Crystal & System & Functional & Remark & Result \\
\hline
gallium substituting for hafnium near the interface of amorphous HfO2 on amorphous In3GaZn2O8 & 1.2 Å from interface 2 in a-HfO2, coordinated by 6 O & HSE06 & one site in one model; a metastable level; this method missed its lab check & (0/-1) charge transition level above the VBM of amorphous In3GaZn2O8 1.26 eV; conduction band minimum of amorphous In3GaZn2O8 minus the (0/-1) charge transition level 1.00 eV; (0/-1) charge transition level above the VBM of amorphous HfO2 1.21 eV; conduction band minimum of amorphous HfO2 minus the (0/-1) charge transition level 4.34 eV \\
C on O's site with added H near the interface of amorphous Al2O3 on amorphous In3GaZn2O8 & 0.3 Å into the amorphous Al2O3 from interface 1 & HSE06 & one site in one model; one charge is only metastable; the glass itself may hold the carrier; the passivant doesn't stay bonded at the defect; includes a wider rearrangement of the stack; an unsure charge correction; its depth differs with its charge; this method missed its lab check & (+5/+3) charge transition level above the VBM of amorphous In3GaZn2O8 2.89 eV \\